Calculated properties

According to DFT (r2SCAN), Cs₂KAuF₆ (Fm3̄m, cubic) has a Cs 5p orbital occupancy per atom of 5.9, an occupied Cs 5p band centre relative to the VBM of -6.53 eV, a K 3p orbital occupancy per atom of 6.0, an occupied K 3p band centre relative to the VBM of -11.23 eV, an Au 5d orbital occupancy per atom of 8.7 and an occupied Au 5d band centre relative to the VBM of -3.52 eV.
At the DFT (r2SCAN) level, Zn₄GaAl₄ (I4/mmm, tetragonal) shows a Zn 3d orbital occupancy per atom of 10, a zinc 3d band centre (filled states only, Fermi level at zero) of -7.94 eV, a Ga 4s orbital occupancy per atom of 1.2, a gallium 4s band centre (filled states only, Fermi level at zero) of -6.06 eV, a Ga 4p orbital occupancy per atom of 2.3 and a gallium 4p band centre (filled states only, Fermi level at zero) of -4.69 eV.
At the r²SCAN+rVV10 level, LiSrSb (Pnma, orthorhombic) shows a Sb 5s orbital occupancy per atom of 1.7, an occupied Sb 5s band centre relative to the VBM of -8.61 eV, a Sb 5p orbital occupancy per atom of 4.9 and an occupied Sb 5p band centre relative to the VBM of -1.75 eV.
At the DFT (r2SCAN) level, Na₄CeO₄ (C2/m, monoclinic) shows a Ce 5d orbital occupancy per atom of 1.5, an occupied Ce 5d band centre relative to the VBM of -1.94 eV, a Ce 4f orbital occupancy per atom of 0.9, an occupied Ce 4f band centre relative to the VBM of -0.68 eV, an O 2p orbital occupancy per atom of 5.0 and an occupied O 2p band centre relative to the VBM of -1.08 eV.
At the DFT (r2SCAN) level, Pd₈Au₂Te (Immm, orthorhombic) shows a Te 5p orbital occupancy per atom of 3.7 and a tellurium 5p band centre (filled states only, Fermi level at zero) of -5.48 eV.
According to DFT (r2SCAN), Y₃Co₇Zn₂ (R3̄m, rhombohedral) has an Y 4d orbital occupancy per atom of 2.4, an yttrium 4d band centre (filled states only, Fermi level at zero) of -2.43 eV, a Co 3d orbital occupancy per atom of 7.8, a cobalt 3d band centre (filled states only, Fermi level at zero) of -2.41 eV, a Zn 3d orbital occupancy per atom of 9.9 and a zinc 3d band centre (filled states only, Fermi level at zero) of -7.59 eV.
At the r²SCAN+rVV10 level, K₃Ce₃TiSe₈ (R3̄m, rhombohedral) shows a K 3p orbital occupancy per atom of 6.0, a potassium 3p band centre (filled states only, Fermi level at zero) of -14.45 eV, a Ce 5d orbital occupancy per atom of 1.7, a Ce 4f orbital occupancy per atom of 1.2, a cerium 4f band centre (filled states only, Fermi level at zero) of -0.34 eV and a Ti 3d orbital occupancy per atom of 2.5.
At the r²SCAN+U level, Ac₃FeO₆ (Cmc2₁, orthorhombic) shows a Fe 3d orbital occupancy per atom of 5.7, an occupied Fe 3d band centre relative to the VBM of -4.82 eV, an Ac 6d orbital occupancy per atom of 1.1, an occupied Ac 6d band centre relative to the VBM of -2.09 eV, an Ac 5f orbital occupancy per atom of 0.4 and an occupied Ac 5f band centre relative to the VBM of -1.54 eV.
At the DFT (r2SCAN) level, Y₈Ge₃SeS₄ (R3̄m, rhombohedral) shows an Y 4d orbital occupancy per atom of 2.0, a Ge 4s orbital occupancy per atom of 1.3, a germanium 4s band centre (filled states only, Fermi level at zero) of -8.37 eV, a Ge 4p orbital occupancy per atom of 3.2, a germanium 4p band centre (filled states only, Fermi level at zero) of -1.89 eV and a Se 4p orbital occupancy per atom of 4.6.
According to DFT (r2SCAN), CrSiSe₂F (P4/mmm, tetragonal) has a Cr 3d orbital occupancy per atom of 4.7, a chromium 3d band centre (filled states only, Fermi level at zero) of -1.45 eV, a Si 3p orbital occupancy per atom of 1.3, a silicon 3p band centre (filled states only, Fermi level at zero) of -6.09 eV, a Se 4p orbital occupancy per atom of 4.6 and a selenium 4p band centre (filled states only, Fermi level at zero) of -3.53 eV.
At the r²SCAN+U level, LiMnVF6 (P321) shows a Mn 3d orbital occupancy per atom of 5.1, an occupied Mn 3d band centre relative to the VBM of -2.04 eV, a V 3d orbital occupancy per atom of 2.9, an occupied V 3d band centre relative to the VBM of -2.24 eV, a F 2p orbital occupancy per atom of 5.7 and an occupied F 2p band centre relative to the VBM of -4.78 eV.
According to r²SCAN+rVV10, AgHgTeI (R3m) has a Te 5p orbital occupancy per atom of 4.8, an occupied Te 5p band centre relative to the VBM of -2.34 eV, an I 5p orbital occupancy per atom of 5.5 and an occupied I 5p band centre relative to the VBM of -2.78 eV.
At the DFT (r2SCAN) level, Zr₃Co₂RhGa₃ (P6̄2m, hexagonal) shows a Ga 4s orbital occupancy per atom of 1.1, a gallium 4s band centre (filled states only, Fermi level at zero) of -6.97 eV, a Ga 4p orbital occupancy per atom of 2.3 and a gallium 4p band centre (filled states only, Fermi level at zero) of -2.83 eV.
At the DFT (r2SCAN) level, In₄Ge (C2/m, monoclinic) shows a Ge 4p orbital occupancy per atom of 2.4 and a germanium 4p band centre (filled states only, Fermi level at zero) of -3.19 eV.
At the DFT (r2SCAN) level, Ca₂MgRh₃ (P6₃/mmc, hexagonal) shows a Rh 4d orbital occupancy per atom of 8.7 and a rhodium 4d band centre (filled states only, Fermi level at zero) of -1.92 eV.
According to r²SCAN+rVV10, Sr2BiGaS5 (Cmc21) has a Bi 6s orbital occupancy per atom of 2.0, an occupied Bi 6s band centre relative to the VBM of -9.70 eV, a Bi 6p orbital occupancy per atom of 2.2, a Ga 4s orbital occupancy per atom of 1.0, an occupied Ga 4s band centre relative to the VBM of -7.60 eV and a Ga 4p orbital occupancy per atom of 1.8.
At the DFT (r2SCAN) level, SrZn₂SnGe (I4mm, tetragonal) shows a Zn 3d orbital occupancy per atom of 10, a zinc 3d band centre (filled states only, Fermi level at zero) of -7.93 eV, a Sn 5s orbital occupancy per atom of 1.6, a tin 5s band centre (filled states only, Fermi level at zero) of -8.02 eV, a Sn 5p orbital occupancy per atom of 3.8 and a tin 5p band centre (filled states only, Fermi level at zero) of -3.03 eV.
According to DFT (r2SCAN), Y₂CoC₄ (Ibam, orthorhombic) has an Y 4d orbital occupancy per atom of 1.9, an yttrium 4d band centre (filled states only, Fermi level at zero) of -3.91 eV, a Co 3d orbital occupancy per atom of 7.7, a cobalt 3d band centre (filled states only, Fermi level at zero) of -2.47 eV, a C 2p orbital occupancy per atom of 3.2 and a carbon 2p band centre (filled states only, Fermi level at zero) of -5.09 eV.
At the r²SCAN+rVV10 level, Y4GeAsTe2 (P2/m) shows an Y 4d orbital occupancy per atom of 2.0, a Ge 4s orbital occupancy per atom of 1.4, a germanium 4s band centre (filled states only, Fermi level at zero) of -8.43 eV, a Ge 4p orbital occupancy per atom of 3.3, a germanium 4p band centre (filled states only, Fermi level at zero) of -1.95 eV and an As 4s orbital occupancy per atom of 1.5.
At the DFT (r2SCAN) level, ScZrNiZn (F-43m) shows a Sc 3d orbital occupancy per atom of 1.9, a scandium 3d band centre (filled states only, Fermi level at zero) of -2.04 eV, a Zr 4d orbital occupancy per atom of 3.5, a zirconium 4d band centre (filled states only, Fermi level at zero) of -2.06 eV, a Ni 3d orbital occupancy per atom of 8.8 and a nickel 3d band centre (filled states only, Fermi level at zero) of -2.21 eV.
At the r²SCAN+U level, Mg2MnAsO6 (P1) shows a Mn 3d orbital occupancy per atom of 4.9, an occupied Mn 3d band centre relative to the VBM of -3.51 eV, an As 4s orbital occupancy per atom of 0.6, an occupied As 4s band centre relative to the VBM of -9.91 eV, an As 4p orbital occupancy per atom of 1.1 and an occupied As 4p band centre relative to the VBM of -6.11 eV.
At the r²SCAN+rVV10 level, C₁₂H₁₀Br₆CuN₂O₂ (P2₁/c, monoclinic) shows a C 2p orbital occupancy per atom of 2.6, an occupied C 2p band centre relative to the VBM of -5.64 eV, an O 2p orbital occupancy per atom of 4.8, an occupied O 2p band centre relative to the VBM of -4.20 eV, a Br 4p orbital occupancy per atom of 5.0 and an occupied Br 4p band centre relative to the VBM of -3.29 eV.
According to r²SCAN+rVV10, KAuNpTe₃ (Cmcm, orthorhombic) has a K 3p orbital occupancy per atom of 6.0, an occupied K 3p band centre relative to the VBM of -14.00 eV, an Au 5d orbital occupancy per atom of 9.7, an occupied Au 5d band centre relative to the VBM of -3.98 eV, a Np 6d orbital occupancy per atom of 2.4 and a Np 5f orbital occupancy per atom of 4.1.
At the DFT (r2SCAN) level, La6RhIr (P-31c) shows an Ir 5d orbital occupancy per atom of 7.9 and an iridium 5d band centre (filled states only, Fermi level at zero) of -3.18 eV.
According to r²SCAN+rVV10, C₈H₈INO (P2₁/c, monoclinic) has a N 2p orbital occupancy per atom of 3.7, an occupied N 2p band centre relative to the VBM of -6.04 eV, an I 5p orbital occupancy per atom of 4.9 and an occupied I 5p band centre relative to the VBM of -1.69 eV.
According to r²SCAN+U+rVV10, LiV₃I₈ (R3̄m, rhombohedral) has a V 3d orbital occupancy per atom of 3.7, a vanadium 3d band centre (filled states only, Fermi level at zero) of -1.24 eV, an I 5p orbital occupancy per atom of 5.4 and an iodine 5p band centre (filled states only, Fermi level at zero) of -2.43 eV.
At the DFT (r2SCAN) level, Rb₂Tl₂PtO₆ (C2/m, monoclinic) shows a Rb 4p orbital occupancy per atom of 5.9, an occupied Rb 4p band centre relative to the VBM of -10.48 eV, a Tl 6s orbital occupancy per atom of 0.9, an occupied Tl 6s band centre relative to the VBM of -5.20 eV, a Tl 6p orbital occupancy per atom of 0.7 and an occupied Tl 6p band centre relative to the VBM of -3.41 eV.
According to DFT (r2SCAN), W3Mo5 (Cmmm) has a W 5d orbital occupancy per atom of 4.8, a tungsten 5d band centre (filled states only, Fermi level at zero) of -3.07 eV, a Mo 4d orbital occupancy per atom of 5.2 and a molybdenum 4d band centre (filled states only, Fermi level at zero) of -3.01 eV.
At the DFT (r2SCAN) level, YHfGe (I4/mmm, tetragonal) shows a Ge 4p orbital occupancy per atom of 3.2 and a germanium 4p band centre (filled states only, Fermi level at zero) of -2.49 eV.
According to r²SCAN+rVV10, Pb(SH)Br (C2/m, monoclinic) has a Pb 6s orbital occupancy per atom of 2.0, an occupied Pb 6s band centre relative to the VBM of -6.50 eV, a Pb 6p orbital occupancy per atom of 1.5, a H 1s orbital occupancy per atom of 0.5, an occupied H 1s band centre relative to the VBM of -4.48 eV and a S 3p orbital occupancy per atom of 4.6.
According to DFT (r2SCAN), BaUPO₂ (Cmcm, orthorhombic) has a P 3p orbital occupancy per atom of 4.0, an occupied P 3p band centre relative to the VBM of -1.45 eV, an O 2p orbital occupancy per atom of 4.6 and an occupied O 2p band centre relative to the VBM of -4.25 eV.
At the DFT (r2SCAN) level, Mg₂HfPt₃ (P3̄m1, trigonal) shows a Hf 5d orbital occupancy per atom of 3.1, a hafnium 5d band centre (filled states only, Fermi level at zero) of -3.64 eV, a Pt 5d orbital occupancy per atom of 9.2 and a platinum 5d band centre (filled states only, Fermi level at zero) of -3.70 eV.